Simulation summary

Task: estimate the PBEsol result for K3Sb (P63/mmc).
Answer: average electron effective mass 0.11 m_e

Q: What does optB88-vdW give for Sr2ZrPbO6 (Fm-3m) (on the lattice of Ba2ZrPbO6)?
A: The average electron effective mass is 0.37 m_e.